DFT results

Q: What does DFT (r2SCAN) give for Ir?
A: The bulk modulus B0 is 380 GPa.
In the lab, it shows a bulk modulus of 370.37 GPa (cubic, 298 K).

Task: estimate the DFT (r2SCAN) result for AgHf₅Sb₃ in P6₃/mcm (spin polarization neglected).
Answer: bulk modulus B0 131 GPa